DFT results

Formula, Symmetry, Method, Remark, Mixing enthalpy with respect to Cm CdIn2GeSbAs3 and Cm CdAl2GeSbAs3 [meV per atom]
CdAlInGeSbAs3, P1, r²SCAN+D3(BJ), doubtful: it includes the strain energy of another functional's geometry, -2.081